Computed values

According to DFT (r2SCAN), Ga at the [12̄10](101̄1) STGB in hcp Ru (tilt axis [12̄10], boundary plane (101̄1)) (substituting for Ru 1.9 Å from the boundary plane, one solute atom per 0.66 nm²) (remark: this method missed its lab check) has an E_seg relative to a substitutional site in bulk Ru (negative if bound) of -0.16 eV.
According to DFT (PBEsol), zirconium at the coincidence-lattice interface of ruthenium (0001) with the titanium-terminated (111) face of TiN (one solute atom per 1.01 nm², matched at 16:13 surface cells, rotated by 13.9°, TiN strained by 0.3% and 0.3%) (remark: not checked against measurements; an idealized interface, with no sites tried inside the TiN) has an energy change on moving the solute from a substitutional site in bulk Ru to the most stable segregation site of -0.32 eV.